N$_2$ on an unsupported h-BN monolayer, intact molecule, surface coverage 0.74 nm^-2 | r²SCAN+rVV10 | closest nonbonded contact between adsorbate N and surface B: 3.32 Å | largest Δd(N-N) on adsorption: 0.001 Å
low-density a-InGaZnO$_4$ (ρ = 5.24 g/cm³), O atom (bonded to 2 In and 1 Ga at 1.82 to 2.15 Å), undefected host, quenched structure no. 4 | r²SCAN (remark: such values missed their lab check; a learned potential made the glass) | ¹⁷O quadrupole coupling C_Q (eQV_zz/h): 5.17 MHz | quadrupolar asymmetry parameter η$_Q$: 0.58